First-principles data

crystal	system	functional	remark	energy to release F to an interstitial site 3.8 Å into amorphous SiO2, Fermi level at the VBM of amorphous InGaZnO4 [eV]	E_b (positive if bound) vs. interstitial F 3.8 Å into amorphous SiO2, E_F at mid-gap of amorphous InGaZnO4 [eV]	F dissociation energy to interstitial F 3.8 Å into a-SiO2, E_F at the CBM of a-InGaZnO4 [eV]
V_O + F near the interface of a-SiO2 on a-InGaZnO4	1.6 Å into the a-SiO2 from interface 1	HSE06 hybrid DFT	one site in one model; includes a wider rearrangement of the stack; not checked against measurements	1.42	2.82	2.82